DFT results

Formula & Space group & System & Method & Remark & Result \\
\hline
TaNb$_{3}$As$_{2}$Bi$_{2}$ & Pmm2 & +1.5% uniaxial strain along [001] & WC & - & energy difference ΔE with respect to the unstrained lattice 1.788 meV/atom; uniaxial stress (tension positive) 1.816 GPa \\
CoCu & P-6m2 & +2.25% biaxial strain in the (10-10) plane & MEAM (force field) & - & energy difference ΔE with respect to the unstrained lattice 9.821 meV/atom; average in-plane normal stress (+ tensile, − compressive) 5.798 GPa \\
SnSb & P4/mmm & +0.75% uniaxial strain along [110] & PET-OMAD-S (machine-learned potential) & - & energy difference ΔE with respect to the unstrained lattice 0.221 meV/atom; uniaxial stress (tension positive) 0.324 GPa \\
Mg$_{3}$ZnO$_{4}$ & R-3m & -0.5% uniaxial strain along [0001] & DFT-PBE & - & energy difference ΔE with respect to the unstrained lattice 0.239 meV/atom \\
RhTe$_{2}$ & Pnnm & -0.5% uniaxial strain along [010] & DFT-PBE & - & energy difference ΔE with respect to the unstrained lattice 0.230 meV/atom; uniaxial stress (tension positive) -0.571 GPa \\
NdAlGe & I4$_{1}$md & -1.2% biaxial strain in the (001) plane & SevenNet-l3i5 (machine-learned potential) & - & energy difference ΔE with respect to the unstrained lattice 2.392 meV/atom; average in-plane normal stress (+ tensile, − compressive) -1.435 GPa \\
Pb$_{2}$ZrTiO$_{6}$ & Imm2 & +4.5% shear strain between [010] and [001] & PET-OMat-S+D3(BJ) (machine-learned potential) & - & energy difference ΔE with respect to the unstrained lattice 4.124 meV/atom; shear stress component 2.489 GPa \\
In$_{5}$Sb$_{3}$As$_{2}$ & I-4m2 & -2.25% biaxial strain in the (001) plane & r2SCAN+SOC & doubtful & energy difference ΔE with respect to the unstrained lattice 7.320 meV/atom \\